Calculated properties

r2SCAN gives Ir (space group Fm-3m) (under equibiaxial tensile strain in the (111) plane, relaxed along the normal) a strain energy (at 0.8% biaxial strain) of 4.7 meV/atom, a strain energy (at 2% biaxial strain) of 27.7 meV/atom, a strain energy (at 4% biaxial strain) of 102.2 meV/atom and a strain energy (at 6% biaxial strain) of 212.5 meV/atom.